At the r2SCAN+rVV10 shifted to the HSE06 gap level, TlAgOsCl6 (space group #5) shows a zero-frequency electronic refractive index of 2.18, a high-frequency dielectric constant ε_∞ of 4.77, an index of refraction at 589 nm of 2.60, a long-wavelength birefringence of 0.061, a birefringence at a wavelength of 589 nm of 0.507 and a threshold energy for direct absorption of 1 per micrometer of 1.48 eV. At the r2SCAN shifted to the HSE06 gap level, Tb3Cu3Sb4 (space group #220) (remark: 4f levels left out) shows a zero-frequency electronic refractive index of 4.62, a high-frequency dielectric constant ε_∞ of 21.3, an index of refraction at 589 nm of 5.06, a threshold energy for direct absorption of 1 per micrometer of 0.81 eV, a calculated E_onset − E_g of 0.23 eV and a threshold energy for direct absorption of 10 per micrometer of 1.40 eV. At the r2SCAN shifted to the HSE06 gap level, HfTiO4 (space group #1) shows a zero-frequency electronic refractive index of 2.20, a high-frequency dielectric constant ε_∞ of 4.84, an index of refraction at 589 nm of 2.26, a long-wavelength birefringence of 0.108, a birefringence at a wavelength of 589 nm of 0.123 and an Abbe no. of 27. As measured, HfTiO4 (orthorhombic, Pbcn) has a refractive index of 2.08 (film, at 550 nm, as deposited, XPS Hf:Ti 0.48:0.52). At the r2SCAN+rVV10 shifted to the HSE06 gap level, Ca2ZnBi2 (space group #36) shows a zero-frequency electronic refractive index of 3.81, a high-frequency dielectric constant ε_∞ of 14.5, an index of refraction at 589 nm of 4.76, a long-wavelength birefringence of 0.105, a birefringence at a wavelength of 589 nm of 0.256 and a threshold energy for direct absorption of 1 per micrometer of 0.49 eV. According to r2SCAN+rVV10 shifted to the HSE06 gap, C10H12F6O6 (space group P21/c) has a zero-frequency electronic refractive index of 1.52, a high-frequency dielectric constant ε_∞ of 2.31, an index of refraction at 589 nm of 1.53, a long-wavelength birefringence of 0.088, a birefringence at a wavelength of 589 nm of 0.091 and an Abbe no. of 78. At the r2SCAN shifted to the HSE06 gap level, BaPbF4 (space group P4/mmm) shows a zero-frequency electronic refractive index of 1.65, a high-frequency dielectric constant ε_∞ of 2.72, an index of refraction at 589 nm of 1.67, a long-wavelength birefringence of 0.003, a birefringence at a wavelength of 589 nm of 0.004 and an Abbe no. of 49. At the r2SCAN shifted to the HSE06 gap level, Ac4TiO4Se4 (space group #12) shows a zero-frequency electronic refractive index of 2.40, a high-frequency dielectric constant ε_∞ of 5.77, an index of refraction at 589 nm of 2.65, a long-wavelength birefringence of 0.332, a birefringence at a wavelength of 589 nm of 0.738 and a threshold energy for direct absorption of 1 per micrometer of 1.61 eV. According to r2SCAN+U shifted to the HSE06 gap, Ni3O4 (space group #65) has a zero-frequency electronic refractive index of 2.51, a high-frequency dielectric constant ε_∞ of 6.30, an index of refraction at 589 nm of 2.77, a long-wavelength birefringence of 0.261, a birefringence at a wavelength of 589 nm of 0.364 and a threshold energy for direct absorption of 1 per micrometer of 2.65 eV. According to r2SCAN shifted to the HSE06 gap, NaLiAs2S4 (space group #1) has a zero-frequency electronic refractive index of 2.52, a high-frequency dielectric constant ε_∞ of 6.33, an index of refraction at 589 nm of 2.84, a long-wavelength birefringence of 0.270, a birefringence at a wavelength of 589 nm of 0.477 and a threshold energy for direct absorption of 1 per micrometer of 2.19 eV. According to r2SCAN+U shifted to the HSE06 gap, Sr2Ni(PO4)2 (space group #14) has a zero-frequency electronic refractive index of 1.65, a high-frequency dielectric constant ε_∞ of 2.73, an index of refraction at 589 nm of 1.67, a long-wavelength birefringence of 0.012, a birefringence at a wavelength of 589 nm of 0.013 and an Abbe no. of 69. According to r2SCAN+U shifted to the HSE06 gap, K3Ca2WO6 (space group #12) has a zero-frequency electronic refractive index of 1.93, a high-frequency dielectric constant ε_∞ of 3.71, an index of refraction at 589 nm of 1.92, a long-wavelength birefringence of 0.066, a birefringence at a wavelength of 589 nm of 0.090 and a threshold energy for direct absorption of 1 per micrometer of 1.92 eV. At the r2SCAN+rVV10 shifted to the HSE06 gap level, Rb3ScBi2 (space group #72) shows a zero-frequency electronic refractive index of 2.62, a high-frequency dielectric constant ε_∞ of 6.86, an index of refraction at 589 nm of 3.28, a long-wavelength birefringence of 0.220, a birefringence at a wavelength of 589 nm of 0.343 and a threshold energy for direct absorption of 1 per micrometer of 1.56 eV.